crystal, system, method, remark, ΔE_seg from a bulk Ru interstitial site (negative = attractive) [eV]
O at the (20-21)[1-210] symmetric tilt grain boundary of hcp Ru, "substituting for Ru 0.7 Å from the boundary plane, one solute atom per 0.72 nm²", r2SCAN, this method missed its lab check, -0.19